DFT results

r2SCAN meta-GGA gives amorphous indium gallium oxide (1:5 In:Ga) with one O replaced by N (O site, d(Ga–O) = 1.80, 1.85, 1.95 Å in the defect-free cell) (remark: a learned potential made the glass; not checked against measurements, and a related check on crystals missed; one site in one model) a reaction energy for filling the oxygen vacancy with ½N2 (charge state 0 → -1, Fermi level at the CBM, negative if favorable) of 0.38 eV and a reaction energy for filling the oxygen vacancy with ½N2 (charge state +2 → -1, Fermi level at the CBM, negative if favorable) of -1.09 eV.
binary-encounter-Bethe (BEB) theory on Hartree-Fock orbitals with an ωB97M-V threshold gives gaseous GaBr2 (name: gallium dibromide) (remark: not checked against measurements) a maximum total ionisation cross section by electron impact of 10.8 Å² and an electron energy at the ionization cross section maximum of 62 eV.